MACE-MPA-0 (machine-learned potential) predicts that B6 Ru12 Y1 (R-3m) has a bulk modulus of 243 GPa. r²SCAN+D3(BJ) predicts that S2 Se2 Si1 Sn1 (C2/m) has a formation energy of -0.45 eV/atom.